With r2SCAN, we obtain for the H-doped W Σ7(123) grain boundary (interstitial site 1) a segregation energy normalized by the number of defects of -0.94 eV, a grain boundary excess volume of 0.340 angstrom and a RA product of 1.091 fΩ m².

With CCSD(T) at the basis limit, we obtain for the insertion of GeHCl into the ClH₂Si–Cl bond a prereactive complex binding energy of 24.93 kJ mol⁻¹, an energy barrier of the insertion reaction of 44.45 kJ mol⁻¹ and an energy change of the reaction of -83.50 kJ mol⁻¹.

With PET-MAD (a learned potential), we obtain for oxygen adsorbed on a single atomic layer of magnesium on molybdenum (110) subjected to +9% strain an adsorption energy E_ads of O at 1/4 monolayer of -5.31 eV, a differential O adsorption energy from 1/4 to 1/2 ML of -6.07 eV, an energy of adsorption of additional oxygen from 1/2 up to 1 monolayer coverage of -5.21 eV and an O–surface stretching frequency at 1/4 ML of 232 cm-1.

Calculations on B replacing Si in atomic layer 2 of the interface between amorphous Ti₀.₅₀(Si,Ge)0.50 and Si₀.₅Ge₀.₅ (site 1, coordinated to 3 Ge and 1 Si, wide sample 9) with r²SCAN (VASP, relaxed) yield an E_seg relative to the bulk of -0.0638 eV, an electron Schottky barrier shift Δφ_Bn of 0.165 eV and an added volume ΔV from the dopant of -11.0 Å³.

With PET-MAD (a learned potential), we obtain for the C-doped Σ13(320) Mo grain boundary (interstitial positions 1 and 2 + tight substitutional position) a segregation energy normalized by the number of defects of -1.57 eV, a specific grain-boundary energy of -0.419 J/m2 and a grain boundary excess volume of 0.518 angstrom.

Calculations on a Σ11(113) copper grain boundary containing interstitial sulfur at position 1 in a 2-fold supercell with PET-MAD (a learned potential) yield a segregation energy normalized by the number of defects of 0.0476 eV, a specific grain-boundary energy of 0.383 J/m2 and a grain boundary excess volume of 0.997 angstrom.

With r²SCAN (VASP, on a learned potential's structure, mesh ang: 24), we obtain for the C-doped Cu Σ19(116) grain boundary (interstitial site 1 + large-volume substitutional site) a segregation energy normalized by the number of defects of -1.50 eV and a specific grain-boundary energy of -0.396 J/m2.

With r²SCAN (VASP, unrelaxed), we obtain for Sb for Si in plane 3 (site 1, with 3 Ge and 1 Si as neighbours) at a contact of amorphous Ti0.50(Si,Ge)0.50 on Si0.5Ge0.5, sample 7 an E_seg relative to the bulk of -0.432 eV and an electron Schottky barrier shift Δφ_Bn of -0.959 eV.

With PET-MAD (a learned potential, unrelaxed), we obtain for substitutional B on Si site 4 of plane 4, with 4 Si nearest neighbors, in sample 14 of an amorphous Ti₀.₅₀Si₀.₅₀ contact to Si an E_seg relative to the bulk of -0.0364 eV.

With PET-MAD (a learned potential), we obtain for the lead jump along the Si²⁺–O–Si⁴⁺ bridge at a rough interface between Si(001) and SiO₂ (across 26, Si–O–Si angle of 159°) a ΔE_f referenced to the same atom in the Si crystal of 1.76 eV and a total-energy change for the migration step of 0.557 eV.

With PET-MAD (a learned potential), we obtain for B hopping along Ge(for Si⁰)-Si³⁺-O at a Si(110)/SiO2 interface, model E (entry 1: Si-Si 2.34 Å, Si-O-Si 115°) with charge +1 a total-energy change for the migration step of 0.294 eV and an activation energy for migration of 0.757 eV.

With r²SCAN (our DFT code, relaxing), we obtain for a Σ9(221) grain boundary in Cu with O in hole 1 and O in hole 2 and O for its tight atom a segregation energy normalized by the number of defects of -0.86 eV, a specific grain-boundary energy of -1.28 J/m2 and a grain boundary excess volume of 1.51 angstrom.

Calculations on O migrating along C-CH₂-Si⁴⁺ (C substituting for Si⁴⁺ and CH₂ for O) in amorphous SiO₂ (model B, across 1, Si-O-Si bond angle 114°) under -2.1% strain with PET-MAD (a learned potential) yield a total-energy change for the migration step of -2.55 eV and an activation energy for migration of 0.587 eV.

Calculations on a (101̄1) grain boundary in ruthenium doped interstitially with oxygen at position 1 with LDA (SIESTA, on a learned potential's structure, single-ζ) yield a RA product of 0.7562 fΩ m².

With BEEF-vdW (VASP), we obtain for O₂ on O-precovered Ti(0001) (θ_O = 3/8 ML, O away from the pair) an E_act (O₂ diss.) of 0.00 eV, an O₂ dissociative chemisorption energy of -10.6 eV and a φ of the starting surface before O₂ is added of 4.59 eV.

With PET-MAD (a learned potential), we obtain for a Σ3(111) grain boundary in Ir with O for its roomy atom, in a 2-fold cell a segregation energy normalized by the number of defects of -0.749 eV and a grain boundary excess volume of 0.843 angstrom.

Calculations on In for Si in plane 2 (site 1, with 4 Si as neighbours) at a contact of amorphous Ti0.50Si0.50 on Si, sample 19 with r²SCAN (VASP, relaxed, spin orbit: False) yield an E_seg relative to the bulk of -1.76 eV, an electron Schottky barrier shift Δφ_Bn of 0.0221 eV and an added volume ΔV from the dopant of 1.63 Å³.

Calculations on the Co Σ9(221) GB with interstitial S at site 1 with r²SCAN (our DFT code) yield a segregation energy normalized by the number of defects of -0.671 eV and a specific grain-boundary energy of 0.707 J/m2.

Calculations on the insertion of SiClBr into H3Si-Cl with MP2 (Psi4) yield a prereactive complex binding energy of 17.67 kJ mol⁻¹, an energy barrier of the insertion reaction of 41.43 kJ mol⁻¹ and an energy change of the reaction of -153.09 kJ mol⁻¹.

With PET-MAD (a learned potential), we obtain for a Σ5(310) grain boundary in Mo with C at interstitial site 3 and substitutional S at the tight site a segregation energy normalized by the number of defects of -2.12 eV and a grain boundary excess volume of 1.05 angstrom.

With HSE06, we obtain for P hopping along Si⁰-Si²⁺-O at a Si(001)/SiO2 interface, model A (entry 50: Si-Si 2.35 Å, Si-O-Si 148°) at +3.0% strain a ΔE_f referenced to the same atom in the Si crystal of 1.60 eV and an activation energy for migration of 2.02 eV.

Calculations on a Σ11(113) grain boundary in Ir with Cl for its roomy atom with PET-MAD (a learned potential) yield a segregation energy normalized by the number of defects of -2.08 eV and a grain boundary excess volume of 2.89 angstrom.

Calculations on the P_Si defect coordinated to 2 Ge and 2 Si at site 2 in plane 3 of Si₀.₅Ge₀.₅/a-Ti₀.₅₀(Si,Ge)0.50 junction sample 12 with PET-MAD (a learned potential, unrelaxed) yield an E_seg relative to the bulk of -0.0624 eV.

With PET-MAD (a learned potential, unrelaxed), we obtain for the sulfur dopant replacing germanium at site 4 of atomic plane 2 (coordinated by 3 Ge and 1 Si) at the interface between Si₀.₅Ge₀.₅ and amorphous Ti₀.₅₀(Si,Ge)0.50, wide sample 3 an E_seg relative to the bulk of -1.00 eV.